Simulation summary

r²SCAN+rVV10+SOC gives Ga substituting for Al (next to 2 Co and 6 Ru) in Ru2CoAl3 [Fmmm] (1 in 12) a density of states within about 0.4 eV of the Fermi level of 0.586 states/eV per atom.
DFT-PBEsol gives a neutral vacant gallium site (Va_{Ga}) in LaPdGaN [P4/nmm, no. 129] (32-atom cell) a density of states within about 0.4 eV of the Fermi level of 0.331 states/eV per atom.
vdW-DF gives Au₂Ag₇InSn₂ [Amm2, no. 38] a density of states within about 0.4 eV of the Fermi level of 0.295 states/eV per atom.
DFT-PBEsol predicts that a neutral C interstitial in SnSi4C2Ge3 [Cm] (30-atom cell) has a density of states within about 0.4 eV of the Fermi level of 0.170 states/eV per atom.
hybrid DFT (HSE06) gives a neutral vacant gold site (Va_{Au}) in BaAu₂In [R-3m, no. 166] (32-atom cell) a density of states within about 0.4 eV of the Fermi level of 0.479 states/eV per atom.
hybrid DFT (HSE06) predicts that neutral antisite iron on the platinum sublattice (Fe_{Pt}) (next to 6 Fe, 2 Ni and 4 Pt) in Fe₅Pt₆Ni [Cmmm, no. 65] (36-atom cell) has a density of states within about 0.4 eV of the Fermi level of 0.301 states/eV per atom, a spin polarisation near the Fermi level of -35.65 %, a net spin moment of the cell of 63.33 μB and a largest spin moment on one atom of 3.664 μB.
DFT-PBEsol predicts that a neutral vacant antimony site (Va_{Sb}) in Au₂GeSb [R-3m, no. 166] (28-atom cell) (remark: doubtful: the cell's symmetry or starting geometry may have kept it from a lower structure) has a density of states within about 0.4 eV of the Fermi level of 0.495 states/eV per atom.
hybrid DFT (HSE06) predicts that MgRh2In [P4/mmm] has a density of states within about 0.4 eV of the Fermi level of 0.271 states/eV per atom.
DFT (r2SCAN) predicts that neutral antisite platinum on the aluminum sublattice (Pt_{Al}) in HfPtAl [P31m, no. 157] (27-atom cell) has a density of states within about 0.4 eV of the Fermi level of 0.452 states/eV per atom.
r²SCAN+rVV10 predicts that a zirconium dopant on a hafnium site (Zr_{Hf}) (site 1 of 2) in CaHf₄S₈ [R-3m, no. 166] (1 in 8) has a density of states within about 0.4 eV of the Fermi level of 0.310 states/eV per atom.
DFT (r2SCAN) predicts that Mg₁₂RhIn₃ [P4/mmm, no. 123] has a density of states within about 0.4 eV of the Fermi level of 0.410 states/eV per atom.
optB88-vdW gives Pd5Se2 [P-1] a density of states within about 0.4 eV of the Fermi level of 0.647 states/eV per atom.
r²SCAN+SOC predicts that a phosphorus dopant on a tin site (P_{Sn}) (site 1 of 4) in Si₃GeSn₂ [P3m1, no. 156] (1 in 12) has a density of states within about 0.4 eV of the Fermi level of 0.176 states/eV per atom.
BLYP predicts that La₄CSe₃ [P2/c, no. 13] has a density of states within about 0.4 eV of the Fermi level of 0.417 states/eV per atom.
DFT (r2SCAN) predicts that ScGe (scandium monogermanide) [Pnma, no. 62] has a density of states within about 0.4 eV of the Fermi level of 0.454 states/eV per atom.
r²SCAN+SOC gives PtPd₆Ag [P4/mmm, no. 123] a density of states within about 0.4 eV of the Fermi level of 1.368 states/eV per atom.
DFT-PBEsol predicts that a gold dopant on a silicon site (Au_{Si}) (next to 6 Co and 3 Ti) in TiCoSi [P-62m, no. 189] (16.7% Au) (remark: doubtful: the average over energy may be far from the value at the Fermi level itself, and can even change the other way) has a density of states within about 0.4 eV of the Fermi level of 0.766 states/eV per atom.
DFT (r2SCAN) predicts that a neutral vacant tantalum site (Va_{Ta}) (next to 4 Ta and 12 V) in TiTa₃V₈ [P3m1, no. 156] (36-atom cell) has a density of states within about 0.4 eV of the Fermi level of 1.197 states/eV per atom.
r²SCAN+rVV10 gives Ir substituting for Fe (next to 8 Fe) in Fe3Al [Fm-3m] (1 in 24) a density of states within about 0.4 eV of the Fermi level of 0.770 states/eV per atom, a spin polarisation near the Fermi level of -56.03 %, a net spin moment of the cell of 58.62 μB and a largest spin moment on one atom of 2.688 μB.
DFT-PBEsol gives a chromium dopant on an iron site (Cr_{Fe}) in ScFeIn₅ [Pmmm, no. 47] (1 in 4) a density of states within about 0.4 eV of the Fermi level of 0.528 states/eV per atom, a spin polarisation near the Fermi level of 1.51 %, a net spin moment of the cell of 1.525 μB and a largest spin moment on one atom of 2.889 μB.
rev-vdW-DF2 gives a bismuth dopant on a tin site (Bi_{Sn}) (6-fold site) in Sn₄SbP₂ [R-3m, no. 166] (1 in 16) a density of states within about 0.4 eV of the Fermi level of 0.339 states/eV per atom.
DFT (r2SCAN) predicts that a lead dopant on a thallium site (Pb_{Tl}) in TlCoF₆ [R-3, no. 148] (1 in 4) (remark: doubtful: the run may have ended in a false, metastable or unconverged electronic or spin state) has a density of states within about 0.4 eV of the Fermi level of 0.223 states/eV per atom, a spin polarisation near the Fermi level of -99.98 % and a largest spin moment on one atom of 3.080 μB.
hybrid DFT (HSE06) predicts that Ti2InN [R3m] has a density of states within about 0.4 eV of the Fermi level of 0.390 states/eV per atom.
DFT-PBEsol predicts that an indium dopant on a zinc site (In_{Zn}) (4-fold site) in Ba₂AgZn₃Sb₄ [C222, no. 21] (1 in 9) has a density of states within about 0.4 eV of the Fermi level of 0.239 states/eV per atom.